- RhRuCaP2 [I-4m2], on the lattice of SrRuRhP2: HSE03 density of electronic states g(E) within roughly 0.2 eV on either side of the Fermi level 0.274 states/eV per atom